Calculations on ordered Sn₀.₁₂₅Ge₀.₁₂₅Si₀.₇₅ (P4̄2m, no. 111) with DFT (LDA) yield a mean atomic volume of 22 Å^3/atom.
With PET-OMat-S (machine-learned potential), we obtain for AlW₆SiC₄ (P6̄m2, no. 187) a Voigt–Reuss–Hill shear modulus of 114.6 GPa, a polycrystalline Young's modulus (Hill) of 298.3 GPa, a C11 of 378.0 GPa, a C12 of 152.8 GPa, a C13 of 209.2 GPa and a C33 of 363.2 GPa.
Calculations on SbGa₃N₄ (Pm, no. 6) with GFN1-xTB (tight binding) (remark: without LO-TO splitting) yield a top zone-centre optical mode of 553 cm⁻¹.
Calculations on NbFeSn₂O₆ (P4/mmm, no. 123) (at 3 GPa) with PET-OMat-S (machine-learned potential) yield a mean atomic volume of 13 Å^3/atom.
Calculations on V₂CO (P4/mmm, no. 123) with DFT-PBE (remark: not the ground state) yield a density of states N(E) averaged over approximately EF ± 0.2 eV of 0.818 states/eV per atom, a Fermi velocity averaged over the Fermi surface of 3.126 10⁵ m/s, an electron spin polarization in an energy window around EF of 13.04 % and a max. atomic spin moment ms of 1.039 μ_B.
Calculations on AlGa₂Sb₃ (Imm2, no. 44) (+2.4% biaxial strain in the (001) plane) with DFT-PBE yield a mean atomic volume of 31 Å^3/atom.
With DFT-PBEsol, we obtain for Ag5Cl4Br (C2/m) (+3% biaxial strain in the (001) plane) a mean atomic volume of 21 Å^3/atom.
With DFT-PBEsol, we obtain for ordered Ge₀.₃₇₅Si₀.₆₂₅ (P3m1, no. 156) (-1% biaxial strain in the (0001) plane) a mean atomic volume of 21 Å^3/atom.
Calculations on ZrNbN2 (P4/mmm) with DFT-PBE yield a density of states N(E) averaged over approximately EF ± 0.2 eV of 0.454 states/eV per atom and a Fermi velocity averaged over the Fermi surface of 8.232 10⁵ m/s.
Calculations on ordered W₀.₅Mo₀.₅PBr (P6̄m2, no. 187) (on the lattice of WMoP2I2) with PBE+D3(BJ) yield a calculated energy gap of 0.0 eV.
Calculations on AlInZn₃O₆ (R3m, no. 160) (at 10 GPa) with DFT-PBEsol yield a mean atomic volume of 11 Å^3/atom.
With DFT-PBE, we obtain for Mg₆SeTe₅ (P3̄m1, no. 164) a me* of 0.21 mₑ.
Calculations on D022 titanium trialuminide (-0.8% uniaxial strain along [110]) with DFT-PBE yield an average lateral strain of 0.088 %.
With rev-vdW-DF2, we obtain for ordered Sn₀.₂₅Ge₀.₇₅S₀.₂₅Se₀.₇₅ (Pm, no. 6) (+3.6% uniaxial strain along [010]) a mean atomic volume of 24 Å^3/atom.
Calculations on ScInZn₃O₆ (R3m, no. 160) (+1% uniaxial strain along [11-20]) with TPSS yield a calculated smallest direct gap of 1.141 eV.
With DFT-PBEsol, we obtain for spinel mercury chromium sulfide (-1% uniaxial strain along [001]) a mean atomic volume of 19 Å^3/atom.
With MACE-MPA-0 (machine-learned potential), we obtain for SnLiH₃ (P4mm, no. 99) a lowest zone-centre optic mode frequency (negative when imaginary) of -551.5 cm⁻¹.
Calculations on ordered HgSe₀.₅S₀.₅ (P4̄m2, no. 115) with DFT-PBEsol yield an incompressibility of 56 GPa.
With DFT-PBE, we obtain for ordered SnSe₀.₅Te₁.₅ (Imm2, no. 44) (on the lattice of Mo2SeTe3) a density of states N(E) averaged over approximately EF ± 0.4 eV of 0.604 states/eV per atom.
With DFT-PBE, we obtain for ordered Sc₀.₈In₀.₂N (I4/mmm, no. 139) an enthalpy of formation of -1.4 eV atom⁻¹.
Calculations on rubidium bromide (Pm3̄m, no. 221) (+2% biaxial strain in the (001) plane) with optB88-vdW yield an energy difference ΔE with respect to the unstrained lattice of 3.878 meV atom⁻¹ and a half-trace of the in-plane stress tensor (compression negative) of 0.850 GPa.
With SevenNet-l3i5 (machine-learned potential), we obtain for ordered Zr₀.₈Hf₀.₂O₂ (R3̄m, no. 166) an incompressibility of 236 GPa.
Calculations on MgPbS₂ (R3m, no. 160) with SevenNet-0 (machine-learned potential) yield a mean atomic volume of 28 Å^3/atom.
With PBE+D3(BJ), we obtain for nickel phosphorus trisulfide (C2/m, no. 12) (-0.5% uniaxial strain along [100]) a mean atomic volume of 18 Å^3/atom.
Calculations on LaCaAlTiO6 (F-43m) with DFT-PBEsol (remark: doubtful) yield a direction-averaged hole mass mh (harmonic mean) of 1.021 mₑ.
Calculations on TaCo₆GeSi (P6̄, no. 174) (spins alternating (0001) planes) with DFT-PBEsol yield a magnetic moment of 0.0 Bohr magnetons per atom.
Calculations on PtZrGe (F4̄3m, no. 216) (at 2 GPa) with PBE0 yield a calculated smallest direct gap of 3.237 eV.
With DFT-PBE, we obtain for SnS (Fm-3m) (on the lattice of PbS) an average nearest-neighbor distance of 3.000 Å and an average distance from the Sn site to its 6 nearest neighbors of 3.000 Å.
Calculations on ordered CoGe₀.₂₅Si₀.₇₅ (R3, no. 146) (-3% biaxial strain in the (10-10) plane) with GFN1-xTB (tight binding) yield an energy difference ΔE with respect to the unstrained lattice of 20.17 meV atom⁻¹ and a half-trace of the in-plane stress tensor (compression negative) of -9.661 GPa.
Calculations on ordered Hf₀.₅Ti₀.₅WO₄ (P2/m, no. 10) (-1.2% biaxial strain in the (001) plane) with DFT-PBEsol yield a mean atomic volume of 11 Å^3/atom.
With PBEsol+D3(BJ), we obtain for GeSi2N4 (P21/m) (+0.8% biaxial strain in the (001) plane) a calculated smallest direct gap of 3.548 eV.
Calculations on WPI (P6̄m2, no. 187) with DFT (LDA) yield a mean atomic volume of 20 Å^3/atom.